RhIrTe4 (P2/m, No. 10) / r2SCAN+rVV10 / Te 5p orbital occupancy per atom: 4.0 / EF-referenced center of mass of the occupied Te 5p partial DOS: -3.35 eV